Calculated properties

monoclinic Na3Ce2ScS6 [C2/m]
functional: r2SCAN shifted to the HSE06 gap
direct absorption onset at α = 1 μm⁻¹: 2.83 eV
calculated absorption onset energy minus bandgap: 0.08 eV
direct absorption onset at α = 10 μm⁻¹: 5.35 eV
optical absorption coefficient for vertical transitions at a wavelength of 589 nm: 0.00 per μm
ideal PCE at 0.5 μm absorber thickness (direct transitions only): 5.9 %